First-principles data

Q: What does ωB97M-V/SMD//B3LYP-D4 with no outer waters give for [Co(C₄H₃O₆)(H₂O)₃]- in aqueous media (octahedral, quartet, ligand bound by 1 alcohol O, 1 alcohol OH and 1 carboxyl O, protonated at coordinated alcohol O; ligand, in any protonation state: L-tartrate)?
A: The energy of the highest occupied molecular orbital is -8.771 eV, the energy of the lowest unoccupied molecular orbital (which may be diffuse) is 0.636 eV, the Gibbs energy of solvation in a continuum solvent is -483.4 kJ mol⁻¹ and the electric dipole moment with respect to the center of mass is 25.90 D.

Task: estimate the ωB97M-V/SMD//B3LYP-D4 with no outer waters result for aqueous [CdCl(OH)(H2O)3] (distorted trigonal bipyramidal, singlet).
Answer: energy of the highest occupied molecular orbital -10.035 eV, energy of the lowest unoccupied molecular orbital (which may be diffuse) 0.463 eV, Gibbs energy of solvation in a continuum solvent -180.5 kJ mol⁻¹ and molecular dipole moment 11.88 D

Task: estimate the ωB97M-V/SMD//B3LYP-D4 with no outer waters result for [Co(NO₃)₂(H₂O)₃] (solvent: water) (distorted pentagonal bipyramidal, quartet, ligand bound by 4 O; ligand, in any protonation state: nitrate).
Answer: energy of the highest occupied molecular orbital -10.333 eV, energy of the lowest unoccupied molecular orbital (which may be diffuse) 0.577 eV, Gibbs energy of solvation in a continuum solvent -171.1 kJ mol⁻¹ and molecular dipole moment 14.01 D

Task: estimate the ωB97M-V/SMD//B3LYP-D4 with no outer waters result for [Ti(H₂O)₇]⁴⁺ in aqueous solution (capped trigonal prismatic, singlet).
Answer: energy of the highest occupied molecular orbital -13.579 eV, energy of the lowest unoccupied molecular orbital (which may be diffuse) -2.742 eV, Gibbs energy of solvation in a continuum solvent -3389.5 kJ mol⁻¹ and electric dipole moment with respect to the center of mass 1.15 D

Task: estimate the ωB97M-V/SMD//B3LYP-D4 with no outer waters result for [Ga(NO₃)₂(H₂O)₄]⁺(aq) (octahedral, singlet, ligand bound by 2 O; ligand, in any protonation state: nitrate).
Answer: energy of the highest occupied molecular orbital -11.121 eV, energy of the lowest unoccupied molecular orbital (which may be diffuse) 0.336 eV, Gibbs energy of solvation in a continuum solvent -407.5 kJ mol⁻¹ and electric dipole moment with respect to the center of mass 2.72 D

Q: What does ωB97M-V/SMD//B3LYP-D4 with no outer waters give for aqueous [Cu(C3H5O3)(H2O)4]⁺ (octahedral, doublet, ligand bound by 1 alcohol OH and 1 carboxyl O, protonated at coordinated alcohol O; ligand, in any protonation state: L-lactate)?
A: The energy of the highest occupied molecular orbital is -10.281 eV, the energy of the lowest unoccupied molecular orbital (which may be diffuse) is -0.750 eV, the Gibbs energy of solvation in a continuum solvent is -417.2 kJ mol⁻¹ and the electric dipole moment with respect to the center of mass is 20.07 D.

Q: What does ωB97M-V/SMD//B3LYP-D4 with no outer waters give for [V(H₂O)₆]3+ in water (triplet state, octahedral geometry)?
A: The energy of the highest occupied molecular orbital is -11.356 eV, the energy of the lowest unoccupied molecular orbital (which may be diffuse) is -1.469 eV, the Gibbs energy of solvation in a continuum solvent is -1958.1 kJ mol⁻¹ and the electric dipole moment with respect to the center of mass is 0.09 D.

Q: What does ωB97M-V/SMD//B3LYP-D4 with no outer waters give for aqueous [Ga(C2H4N4)(OH)(H2O)4]²⁺ (octahedral, singlet, ligand bound by 1 ring N, protonated at ring N; ligand, in any protonation state: 3-amino-1,2,4-triazole)?
A: The energy of the highest occupied molecular orbital is -9.262 eV, the energy of the lowest unoccupied molecular orbital (which may be diffuse) is 0.304 eV, the Gibbs energy of solvation in a continuum solvent is -855.7 kJ mol⁻¹ and the electric dipole moment with respect to the center of mass is 5.90 D.

Task: estimate the ωB97M-V/SMD//B3LYP-D4 with no outer waters result for the [ScF₆]³⁻ anion in water (singlet state, octahedral geometry).
Answer: energy of the highest occupied molecular orbital -10.856 eV, energy of the lowest unoccupied molecular orbital (which may be diffuse) 1.059 eV, Gibbs energy of solvation in a continuum solvent -1868.8 kJ mol⁻¹ and electric dipole moment with respect to the center of mass 0.01 D

Task: estimate the ωB97M-V/SMD//B3LYP-D4 with no outer waters result for [Ru(C₃H₄N₂)(H₂O)₅]3+ in water (octahedral, doublet, ligand bound by 1 ring N, protonated at ring N; ligand, in any protonation state: imidazole).
Answer: energy of the highest occupied molecular orbital -9.731 eV, energy of the lowest unoccupied molecular orbital (which may be diffuse) -1.835 eV, Gibbs energy of solvation in a continuum solvent -1806.8 kJ mol⁻¹ and electric dipole moment with respect to the center of mass 9.52 D

Q: What does ωB97M-V/SMD//B3LYP-D4 with no outer waters give for aqueous C4H6NO4⁻ (singlet, protonated at amine N; ligand, in any protonation state: L-aspartate)?
A: The energy of the highest occupied molecular orbital is -9.664 eV, the energy of the lowest unoccupied molecular orbital (which may be diffuse) is 1.044 eV, the Gibbs energy of solvation in a continuum solvent is -375.9 kJ mol⁻¹ and the electric dipole moment with respect to the center of mass is 15.91 D.

Q: What does ωB97M-V/SMD//B3LYP-D4 with no outer waters give for Zn(SO₄)₂(H₂O)₄²⁻ (aq) (octahedral, singlet, ligand bound by 2 sulfuryl O; ligand, in any protonation state: sulfate)?
A: The energy of the highest occupied molecular orbital is -9.779 eV, the energy of the lowest unoccupied molecular orbital (which may be diffuse) is 0.729 eV, the Gibbs energy of solvation in a continuum solvent is -796.3 kJ mol⁻¹ and the electric dipole moment with respect to the center of mass is 0.03 D.